Simulation summary

AlInO3 (space group R3c, rhombohedral), silicon atom occupying an aluminum lattice site (SiAl), 1 in 8 | PBE+D3(BJ) (remark: doubtful: it includes the strain energy of another functional's geometry) | substitution energy 2.43 eV
CuPt-ordered Ga2AsSb (space group R3m, rhombohedral), germanium atom occupying an arsenic lattice site (GeAs), 1 in 7 | MACE-MPA-0 (machine-learned potential) | substitution energy 0.69 eV
Heusler Co2MnSi (space group Fm-3m), Hg substituting for Si, 1 in 8 | SevenNet-l3i5 (machine-learned potential) | substitution energy 3.08 eV
Al3Cu (space group P4/mmm, tetragonal), tin atom occupying an aluminum lattice site (SnAl) (next to 12 Al), 1 in 24 | PBEsol+D3(BJ) (remark: doubtful: it includes the strain energy of another functional's geometry) | substitution energy 0.50 eV
rock-salt YSb (space group Fm-3m), As substituting for Sb, 1 in 16 | DFT-PBE (remark: doubtful: it includes the strain energy of another functional's geometry) | substitution energy -0.59 eV
Al4InAs4Sb (space group Imm2, orthorhombic), zinc atom occupying an aluminum lattice site (ZnAl) (site 2 of 4), 1 in 12 | DFT-PBEsol (remark: doubtful: it includes the strain energy of another functional's geometry) | substitution energy 0.94 eV
Sc2YN3 (space group C2/m, monoclinic), carbon atom occupying a nitrogen lattice site (CN) (site 3 of 4), 1 in 12 | PBE+rVV10L (remark: doubtful: it includes the strain energy of another functional's geometry) | substitution energy 3.81 eV
K2GeAs2 (space group C2/c, monoclinic), selenium atom occupying an arsenic lattice site (SeAs), 1 in 12 | DFT-PBEsol (remark: doubtful: it includes the strain energy of another functional's geometry) | substitution energy -0.59 eV
ZnHgSe2 (space group R3m, rhombohedral), gallium atom occupying a mercury lattice site (GaHg), under -1% of biaxial strain in the (0001) plane ({111} on the underlying cubic axes), 1 in 7 | SevenNet-l3i5 (machine-learned potential) | substitution energy -1.20 eV
Ga4Te3Se (space group P3m1, trigonal), bismuth atom occupying a selenium lattice site (BiSe), 1 in 4 | PBEsol+D4+SOC (remark: doubtful: it includes the strain energy of another functional's geometry) | substitution energy 1.42 eV
Ti2ZrHf3N6 (space group P-1, triclinic), vanadium atom occupying a titanium lattice site, 1 in 4 | DFT (LDA) (remark: doubtful: it includes the strain energy of another functional's geometry) | substitution energy 1.87 eV
AlGa2In2Sb5 (space group C2, monoclinic), lead atom occupying a gallium lattice site (PbGa) (site 2 of 2), 1 in 6 | PET-OMat-S (machine-learned potential) | substitution energy 0.78 eV